Simulation summary

According to r2SCAN meta-GGA, Zr<sub>2</sub>TiPd<sub>3</sub> (Imma) has a volume per atom of 17 Å3/atom. According to r2SCAN meta-GGA, Tb2RuB6 (Pbam) has a real part of the relative permittivity at 633 nm of 14 and an Im(ε) at 633 nm of 17. According to r2SCAN meta-GGA, SrPt3Si2 (P63/mmc) has a volume per atom of 19 Å3/atom. At the r2SCAN meta-GGA level, Mg<sub>7</sub>Bi (Fm-3m) shows an elastic constant C<sub>11</sub> of 65.9 GPa, an elastic constant C<sub>12</sub> of 29.5 GPa and an elastic constant C<sub>44</sub> of 22.5 GPa. According to HSE06 hybrid DFT, Ba<sub>5</sub>Ge<sub>3</sub>F (I4/mcm) has a calculated energy gap of 0.0 eV. At the r2SCAN meta-GGA level, La2AgZn6 (Fm-3m) shows a Drude plasma frequency of 3.47 eV, a root mean square (RMS) electron velocity on the Fermi surface of 3.37 ×10⁵ m/s and a λ × ρ<sub>0</sub> of 14.9 ×10⁻¹⁶ Ω m². At the r2SCAN meta-GGA level, TaW3 (Cmcm) shows a DOS at E<sub>F</sub> of 0.33 per eV per atom. At the r2SCAN meta-GGA level, Pd (palladium) (R-3m) shows an elastic constant C<sub>11</sub> of 281 GPa, an elastic constant C<sub>12</sub> of 146 GPa, an elastic constant C<sub>13</sub> of 129 GPa, an elastic constant C<sub>33</sub> of 282 GPa, an elastic constant C<sub>44</sub> of 38.1 GPa and an elastic constant C<sub>14</sub> of 4.0 GPa. According to r2SCAN meta-GGA, Pd<sub>2</sub>CuBi (Fm-3m) has a Pd 4d orbital occupancy per atom of 9.4, a Pd 4d-band center vs. E<sub>F</sub> (occupied states) of -3.03 eV, a Cu 3d orbital occupancy per atom of 9.8, a Cu 3d-band center vs. E<sub>F</sub> (occupied states) of -2.35 eV, a Bi 6s orbital occupancy per atom of 1.7 and a Bi 6s-band center vs. E<sub>F</sub> (occupied states) of -11.32 eV. According to r2SCAN meta-GGA, Li<sub>6</sub>U<sub>2</sub>ZrN<sub>6</sub> (P-31m) has a Drude plasma frequency of 1.57 eV, a root mean square (RMS) electron velocity on the Fermi surface of 1.55 ×10⁵ m/s, a λ × ρ<sub>0</sub> of 37.9 ×10⁻¹⁶ Ω m², a minimum unscreened plasma frequency of 0.12 eV, a Drude plasma energy (maximum over directions) of 1.93 eV and a ρλ product along the best axis of 25.3 ×10⁻¹⁶ Ω m². According to r2SCAN meta-GGA, La<sub>3</sub>Ni<sub>3</sub>Sb<sub>4</sub> (I-43d) has a density ρ of 7.69 g/cm³. At the r2SCAN+rVV10 level, ThK₂Br₄Cl₂ (No. 12) shows a calculated smallest direct gap of 4.57 eV and a calculated SOC-corrected band gap of 4.49 eV. According to r2SCAN meta-GGA, Rh2SbAs (P21/m) has a volume-specific absorption cross-section σ<sub>abs</sub>/V of a small sphere in H₂O (400–700 nm) of 13 μm²/μm³ and a volume-specific absorption cross-section σ<sub>abs</sub>/V of a small sphere in H₂O (700–1350 nm) of 4.9 μm²/μm³. According to HSE06 hybrid DFT, Ce<sub>4</sub>O<sub>3</sub>Cl<sub>4</sub> (Pmm2) has a calculated energy gap of 1.2 eV. At the r2SCAN+rVV10 level, C<sub>4</sub>H<sub>7</sub>N<sub>3</sub>O<sub>5</sub>S (Cc) shows an avg. Bader vol. (C) of 8.0 Å^3, an avg. Bader vol. (H) of 3.1 Å^3, an avg. Bader vol. (O) of 16.7 Å^3, an avg. Bader vol. (N) of 14.5 Å^3 and an avg. Bader vol. (S) of 3.6 Å^3. According to r2SCAN meta-GGA, SrCaPd2 (P4/mmm) has a Pd 4d orbital occupancy per atom of 9.7 and a Pd 4d-band center vs. E<sub>F</sub> (occupied states) of -2.46 eV. According to r2SCAN meta-GGA, NaGa(SeO<sub>4</sub>)<sub>2</sub> (C2/m) has an energy offset between the first and second valence bands of 0.27 eV. At the r2SCAN meta-GGA level, YMg<sub>3</sub>P<sub>3</sub> (P6<sub>3</sub>/mmc) shows a mean net atomic charge of Y from Bader analysis of 1.90 e, a mean net atomic charge of Mg from Bader analysis of 1.62 e and a mean net atomic charge of P from Bader analysis of -2.25 e. At the r2SCAN meta-GGA level, CaTi<sub>2</sub>O<sub>5</sub> (Cmcm) shows a minimum Ti–O interatomic distance of 1.80 angstrom and a minimum Ca–O interatomic distance of 2.22 angstrom. According to r2SCAN meta-GGA, Er2Ni2Sn (P4/mbm) has a bare Drude plasma energy of 4.17 eV, a minimum principal-axis bare plasma energy ħω_p,min of 3.32 eV, a lowest-energy plasmon of 15.19 eV, a plasmonic figure of merit −ε′/ε″ at 633 nm of 0.12, a solar absorptance of an opaque sample of 40 % and a visible light transmittance of a 10 nm film of 25 %. At the r2SCAN meta-GGA level, Pt<sub>5</sub>GaBi (P4/mmm) shows a DOS at E<sub>F</sub> of 0.31 per eV per atom. At the r2SCAN meta-GGA level, Ca<sub>2</sub>Pd<sub>4</sub>Sn<sub>3</sub>Ge (P-4m2) shows a mean net atomic charge of Ca from Bader analysis of 1.45 e, a mean net atomic charge of Pd from Bader analysis of -0.86 e, a mean net atomic charge of Sn from Bader analysis of 0.21 e and a mean net atomic charge of Ge from Bader analysis of -0.10 e. According to r2SCAN+rVV10, Ga<sub>2</sub>SnI<sub>8</sub> (C2/m) has a minimum Ga–I interatomic distance of 2.52 angstrom and a minimum Sn–I interatomic distance of 3.16 angstrom. At the r2SCAN meta-GGA level, orthorhombic KGdF<sub>4</sub> shows an electron effective mass along the b axis of 32 mₑ.